With HSE06, we obtain for N on Si's site with added H near the interface of SiO2 on Si0.75Ge0.25(001) strained to Si (at a depth of 3.8 Å in the Si0.75Ge0.25 from interface 1) (remark: one site in one model; the passivant doesn't stay bonded at the defect; not checked against measurements) an E_b,H (positive if bound) w.r.t. interstitial H 8.3 Å into Si0.75Ge0.25 at E_F = E_V(Si0.75Ge0.25) of 1.82 eV, a binding energy (positive if bound) relative to interstitial H 8.3 Å into the Si0.75Ge0.25, Fermi level at mid-gap of Si0.75Ge0.25 of 2.26 eV and a binding energy (positive if bound) relative to interstitial H 8.3 Å into the Si0.75Ge0.25, Fermi level at the CBM of Si0.75Ge0.25 of 1.34 eV.